rev-vdW-DF2 gives the band of the bend of GeH bonded to three Si (2 modes per cell) at the reacting site after the step Cl* + H* → HCl(g) (with one atom from each of two neighbouring top atoms that aren't dimerised (SiH-Cl and GeH-H); each site atom also has an outer H) on Si(001)-(2×1):H surface (termination intact outside the sites involved) (lateral cell size 2.4 nm²) (remark: not checked against measurements; the product may have lower forms) an IR band intensity per simulation cell (electric field along the surface normal) of 0.4 km/mol.